Calculated properties

When S vacancy in Na2TiS3 (space group C2/m) is calculated with the study of a defect in HSE06 (with r2SCAN+rVV10's lattice and size correction), the energy distance from the S vacancy's deepest charge transition level to the closer band edge with the HSE06 hybrid functional is 0.83 eV.